Simulation summary

compound, case, functional, remark, result
unsupported 6-cation-layer (001) slab cleaved from ferroelectric o-ZrO₂ (Pca21), "c-axis polarization, 1×2 cell (53 Å²) containing 1 O vacancy and 1 Be in place of Zr, the dopants in the outermost cation plane on the P+ side, with 2 OH⁻ adsorbed on P+ and 2 H⁺ on P−", r2SCAN+rVV10, not checked against measurements; includes a lasting rearrangement of the host, mean change on doping in the bond vectors of cation layer 1 (counted from the polarization's positive face) 0.88 Å; mean change on doping in the bond vectors of cation layer 2 (counted from the polarization's positive face) 0.13 Å; mean change on doping in the bond vectors of cation layer 3 (counted from the polarization's positive face) 0.05 Å; mean change on doping in the bond vectors of cation layer 4 (counted from the polarization's positive face) 0.02 Å; mean change on doping in the bond vectors of cation layer 5 (counted from the polarization's positive face) 0.01 Å; mean change on doping in the bond vectors of cation layer 6 (counted from the polarization's positive face) 0.01 Å
unsupported 6-cation-layer (111) slab cleaved from ferroelectric o-ZrO₂ (Pca21), "polar axis c, with 1 × (OH⁻ added on the positive face and H⁺ added on the negative face), doped with 1 Ge for Zr per 46 Å² cell, dopants in the outermost cation layer at the polarization's negative face", r2SCAN+rVV10, not checked against measurements; includes a lasting rearrangement of the host, mean change on doping in the bond vectors of cation layer 1 (counted from the polarization's positive face) 0.00 Å; mean change on doping in the bond vectors of cation layer 2 (counted from the polarization's positive face) 0.01 Å; mean change on doping in the bond vectors of cation layer 3 (counted from the polarization's positive face) 0.01 Å; mean change on doping in the bond vectors of cation layer 4 (counted from the polarization's positive face) 0.03 Å; mean change on doping in the bond vectors of cation layer 5 (counted from the polarization's positive face) 0.14 Å; mean change on doping in the bond vectors of cation layer 6 (counted from the polarization's positive face) 0.45 Å
"substrate-free HfO₂ film 6 cation layers thick, cut parallel to the (1̄11) plane of the monoclinic P21/c crystal", "clean surfaces, 1 Be substituting for Hf and 1 O vacancy per 44 Å² cell, dopants in the central layers", r2SCAN+rVV10, not checked against measurements, "mean change on doping in the bond vectors of cation layer 1 (counted from the surface, mean of both faces) 0.02 Å; mean change on doping in the bond vectors of cation layer 2 (counted from the surface, mean of both faces) 0.06 Å; mean change on doping in the bond vectors of cation layer 3 (counted from the surface, mean of both faces) 0.32 Å"
a free-standing (101) film of 6 cation layers cut from tetragonal (P42/nmc) ZrO2, "indexed on a 3.6 × 3.6 × 5.2 Å cell, bare, doped with 2 Lu for Zr and 1 O vacancy per 45 Å² cell, dopants in the middle layers", r2SCAN+rVV10, not checked against measurements; the doped film is only metastable, "mean change on doping in the bond vectors of cation layer 1 (counted from the surface, mean of both faces) 0.13 Å; mean change on doping in the bond vectors of cation layer 2 (counted from the surface, mean of both faces) 0.15 Å; mean change on doping in the bond vectors of cation layer 3 (counted from the surface, mean of both faces) 0.36 Å"
(101̄0) slab in vacuum with 6 cation layers cleaved from bulk wurtzite ZnO (space group P6_3mc), dopants in the middle layers: 1 Mg for Zn in a bare 2×1 cell of 34 Å², r2SCAN+rVV10, not checked against measurements, "mean change on doping in the bond vectors of cation layer 1 (counted from the surface, mean of both faces) 0.00 Å; mean change on doping in the bond vectors of cation layer 2 (counted from the surface, mean of both faces) 0.01 Å; mean change on doping in the bond vectors of cation layer 3 (counted from the surface, mean of both faces) 0.01 Å"
vacuum-separated Hf₀.₅Zr₀.₅O₂ (101) slab containing 6 cation planes and constructed from the tetragonal structure (space group P42/nmc), "indexed on a 3.6 × 3.6 × 5.2 Å cell, Hf and Zr in alternate planes, with 2 H2O taken up on each face, doped with 2 N for O and 1 O vacancy per 45 Å² cell, dopants in the second cation layer at the face with the higher vacuum level before doping", r2SCAN+rVV10, not checked against measurements; includes a lasting rearrangement of the host; sensitive to the arrangement of H, mean change on doping in the bond vectors of cation layer 1 (counted from the face with the higher vacuum level before doping) 0.57 Å; mean change on doping in the bond vectors of cation layer 2 (counted from the face with the higher vacuum level before doping) 0.51 Å; mean change on doping in the bond vectors of cation layer 3 (counted from the face with the higher vacuum level before doping) 0.14 Å; mean change on doping in the bond vectors of cation layer 4 (counted from the face with the higher vacuum level before doping) 0.04 Å; mean change on doping in the bond vectors of cation layer 5 (counted from the face with the higher vacuum level before doping) 0.01 Å; mean change on doping in the bond vectors of cation layer 6 (counted from the face with the higher vacuum level before doping) 0.01 Å
"substrate-free Hf₀.₅Zr₀.₅O₂ film 6 cation layers thick, cut parallel to the (1̄11) plane of the monoclinic P21/c crystal", "alternate Hf and Zr planes, 2×1 cell, no passivation, 2 Y for Hf and 1 V_O per 88 Å² of cell area, dopants in the innermost layers", r2SCAN+rVV10, not checked against measurements, "mean change on doping in the bond vectors of cation layer 1 (counted from the surface, mean of both faces) 0.03 Å; mean change on doping in the bond vectors of cation layer 2 (counted from the surface, mean of both faces) 0.05 Å; mean change on doping in the bond vectors of cation layer 3 (counted from the surface, mean of both faces) 0.15 Å"
"substrate-free Hf₀.₅Zr₀.₅O₂ film 6 cation layers thick, cut parallel to the (001) plane of the monoclinic P21/c crystal", "2×1 cell with Hf and Zr in alternating planes, unpassivated surfaces, 1 Mg replacing Hf and 1 O vacancy per 53-Å² cell, dopants in the outer cation layer at the side with the lower vacuum level before doping", r2SCAN+rVV10, not checked against measurements, mean change on doping in the bond vectors of cation layer 1 (counted from the face with the higher vacuum level before doping) 0.01 Å; mean change on doping in the bond vectors of cation layer 2 (counted from the face with the higher vacuum level before doping) 0.01 Å; mean change on doping in the bond vectors of cation layer 3 (counted from the face with the higher vacuum level before doping) 0.02 Å; mean change on doping in the bond vectors of cation layer 4 (counted from the face with the higher vacuum level before doping) 0.05 Å; mean change on doping in the bond vectors of cation layer 5 (counted from the face with the higher vacuum level before doping) 0.16 Å; mean change on doping in the bond vectors of cation layer 6 (counted from the face with the higher vacuum level before doping) 0.69 Å
vacuum-separated HfO₂ (101) slab containing 6 cation planes and constructed from the tetragonal structure (space group P42/nmc), "indexed on a 3.6 × 3.6 × 5.2 Å cell, bare, doped with 2 N for O and 1 O vacancy per 45 Å² cell, dopants in the outermost cation layer", r2SCAN+rVV10, not checked against measurements; the doped film is only metastable, mean change on doping in the bond vectors of cation layer 1 (counted from the face near the dopants) 0.51 Å; mean change on doping in the bond vectors of cation layer 2 (counted from the face near the dopants) 0.26 Å; mean change on doping in the bond vectors of cation layer 3 (counted from the face near the dopants) 0.08 Å; mean change on doping in the bond vectors of cation layer 4 (counted from the face near the dopants) 0.03 Å; mean change on doping in the bond vectors of cation layer 5 (counted from the face near the dopants) 0.01 Å; mean change on doping in the bond vectors of cation layer 6 (counted from the face near the dopants) 0.00 Å